crystal; symmetry; functional; formation energy [eV/atom]
In₂GaAlSbAs₃; No. 8; MACE-MPA-0 (machine-learned potential); -0.23